DFT results

We ran rigid-ion Morse (force field) on SnGeO4 (F222) and found that its volume per atom is 11.7 Å^3/atom.
When ferroelectric LN (R3c, #161) is calculated with PBE, the εs is 36.8. As measured, it has a static permittivity of 28 (single crystal, along polar axis).
We ran PBE on monoclinic NbO8TaTi2 (C2/m, #12) and found that its net magnetic moment μ is 0.12 Bohr magnetons per atom.
We ran revTPSS on the point defect V_Sb[0] in orthorhombic PdSbSc (Imm2, #44) (under +0.75% of biaxial strain in the (110) plane (on the ordered crystal's own axes), 24-atom cell, from the pure elements) (remark: doubtful: it includes the strain energy of another functional's geometry) and found that its ΔEf is 4.42 eV.
When the point defect Ag_Co in cobalt blue (CoAl2O4) (1 in 8) is calculated with r2SCAN, the unit-cell edge length a is 8.125 angstrom, the avg. dopant–NN distance (4 neighbors) is 2.138 angstrom and the change in cell volume per atom is 1.270 %.
We ran PBE on the (010) surface of TiPtSiGe (Pmc21) (6.5 Å film) and found that its E_surf is 1.33 J m⁻².
We ran r2SCAN+D3(BJ) on a (0001)-oriented film of germania (about 10 Å thick) and found that its electron affinity (EA) is 4.86 eV.
We ran PBEsol on the point defect In_Al[0] in trigonal AlIn2PSb2 (P3m1, #156) (24-atom cell) and found that its average nearest-neighbor outward relaxation at the defect site is 0.129 angstrom and its maximum host-atom displacement is 0.161 angstrom.
When trigonal Ca6O4SSe (P-3m1, #164) is calculated with PBEsol, the unit-cell edge length a is 3.581 angstrom and the cell length c is 17.87 angstrom.
We ran PBEsol on the (0001) surface plane of hexagonal close-packed magnesium metal (10.3 Å film) and found that its mean nearest-neighbour (NN) spacing is 3.179 angstrom, its slab thickness d between the centres of the outermost atoms is 7.845 angstrom and its shortest interatomic contact is 3.179 angstrom.
We ran HSE06@PBE on diaspore (AlHO2) and found that its calculated bandgap is 7.85 eV.
When cubic Sn3Y is calculated with PBEsol, the N(E) within ~0.4 eV of EF is 0.502 states/eV per atom.
When tetragonal In2O6W (P42/mnm, #136) is calculated with HSE06, the calculated direct band gap is 2.943 eV.
We ran PBEsol on orthorhombic HfN3TiZr (Imm2, #44) and found that its ΔHf is -1.94 eV/atom.
We ran PBE on orthorhombic MoO9Te2 (Cmmm, #65) and found that its volume per atom is 13.9 Å^3/atom.
We ran LDA on hexagonal AgCo (P-6m2, #187) and found that its volume per atom is 13.3 Å^3/atom.
When alpha-PbO2-type titania is calculated with SevenNet-l3i5 (machine-learned potential), the ΔHf is -3.02 eV/atom. Measurements on TiO2 (tetragonal) find a formation enthalpy of -945.4 kJ/mol (298 K).
When tetragonal CuIrMo6 (P4/mmm, #123) is calculated with PET-OMAD-S (machine-learned potential) (remark: doubtful: it relaxed to a cell whose proportions differ from the given one's by over 8%), the C44 is 129.5 GPa and the Poisson's ratio from the Hill-averaged bulk and shear moduli is 0.355.
We ran revPBE on the (110) surface of Li2AgSn (Fm-3m) (6.7 Å film) and found that its workfunction is 3.75 eV.
We ran r2SCAN on the (100) surface plane of orthorhombic nickel monosilicide (Pmmn, #59) (8.8 Å film) and found that its E_surf is 1.63 J m⁻².
When the point defect V_P[0] (next to 4 Al) in tetragonal AlInPSb (P-4m2, #115) (32-atom cell) is calculated with PBEsol, the average nearest-neighbor outward relaxation at the defect site is -0.275 angstrom and the maximum host-atom displacement is 0.533 angstrom.
When the point defect V_Ru[0] (next to 4 Pt and 8 Ru) in rhombohedral PtRu2 (R32, #155) (24-atom cell) is calculated with r2SCAN, the N(E) within ~0.4 eV of EF is 1.107 states/eV per atom.
When a sheet of AsP (C2) (3 layers) is calculated with r2SCAN+D3(BJ), the electron affinity (EA) is 4.26 eV.
When the (11-20) surface of Na3ClI2 (P-3m1) (8.8 Å film) is calculated with rVV10, the IP is 5.86 eV.
When the (100) surface plane of orthorhombic ordered KCl0.6Br0.4 (Immm, #71) (6.7 Å film) is calculated with PBE, the electron affinity (EA) is 0.97 eV.
When the (010) surface of TiPtNiAl3 (Amm2) (3.9 Å film) is calculated with EAM (force field), the E_surf is 1.47 J m⁻².
We ran mBJ on the point defect Sb_Mg in monoclinic Cd2MgSe3 (P21, #4) (1 in 4) and found that its calculated E_LUMO − E_HOMO is 1.030 eV.
When the (010) surface plane of orthorhombic ordered Sc0.8In0.2N (Immm, #71) (6.8 Å film) is calculated with SevenNet-l3i5 (machine-learned potential), the E_surf is 0.98 J m⁻².
When an atomically thin sheet of monoclinic MoS2Te2W (Pm, #6) (1 layer) is calculated with optB88-vdW (remark: doubtful), the electron affinity (EA) is 4.98 eV.
When hexagonal MoSn2 (P6222, #180) is calculated with LDA, the volume per atom is 18.7 Å^3/atom.
When Ca2Si3C (R32) is calculated with PBE, the N(E) within ~0.4 eV of EF is 0.295 states/eV per atom.
We ran r2SCAN on Ge2SiN4 (Fd-3m) and found that its unit-cell edge length a is 8.061 angstrom.